Computed values

With r2SCAN+rVV10, we obtain for the reaction N-ZrCl(NH2)2* + NH3 → N-Zr(NH2)3* + HCl (co-reactant's ligand exchange; following N-H* + ZrCl4 → N-ZrCl3* + HCl and then N-ZrCl3* + NH3 → N-ZrCl2(NH2)* + HCl and then N-ZrCl2(NH2)* + NH3 → N-ZrCl(NH2)2* + HCl; the grafted Zr is bonded to one N and three NH2 of the surface) on β-Si3N4(0001) with 6.0 NH2 and 6.0 NH per nm² (1.50 nm² cell) (remark: not checked against measurements) a reactant E_ad (negative for exothermic adsorption) of -0.49 eV, a reaction energy from separated reactants to separated products of 1.71 eV, a ΔE from infinitely separated reactants to infinitely separated products for the best of the sites tested of 1.63 eV, a reaction energy ΔE_r before product desorption, referenced to the separated reactants of -0.20 eV and a ΔE for desorption of the volatile product of 1.91 eV. With r2SCAN, we obtain for a Co dopant on a Pt site (Co_Pt) in cubic PtAl2 (#225) a Co Bader charge of -4.04 e, a μ(Co) of 0 μB, a relaxation volume of -7.1 Å^3 and a nearest Co–Al separation of 2.44 Å.